{"formula": "MgZn2HgS4", "sg": "I-4", "xc": "DFT-r2SCAN", "calculated band gap Eg [eV]": 2.0}
{"formula": "BiTaO4", "sg": "P-4m2", "xc": "DFT-r2SCAN", "calculated band gap Eg [eV]": 1.4, "measured": "BiTaO4 (phase not stated): band gap = 2.7 eV"}
{"formula": "LiBa2CuSb2", "sg": "P-6m2", "xc": "PBE0-1/3", "calculated band gap Eg [eV]": 1.9}
{"formula": "VMo3SSe7", "sg": "Pm", "xc": "optB88-vdW", "calculated band gap Eg [eV]": 0.0}